Calculated properties

1. hydroxylated m-ZrO2(-111) at a bridging OH coverage of 4.5 nm⁻², surface Zr atom (bonded to 6 O, and to O of the adsorbate; 1.7 Å below the adsorbate-free surface's top heavy atom) beside reacted acetic acid (split into C2H3O2 (on Zr) and H (on O)), 0.75 nm⁻² coverage: PBEsol ΔSCF on r2SCAN+rVV10 geometries (remark: its lab check passed, but had no case like this; other products may be lower; less sure for a transition metal in a compound) core-level Zr 3d5/2 binding-energy shift (relative to the substrate's own line) 0.14 eV